{"compound": "reaction Mo(N(CH3)2)3(NH3)* → Mo(N(CH3)2)3* + NH3* on Mo/N-terminated β-Mo2N(001)", "method": "harmonic transition-state theory on RPBE//rev-vdW-DF2", "log10 of the forward rate constant in s⁻¹ (200 °C)": 10.3, "log10 of the forward rate constant in s⁻¹ (300 °C)": 10.8, "log10 of the forward rate constant in s⁻¹ (400 °C)": 11.2}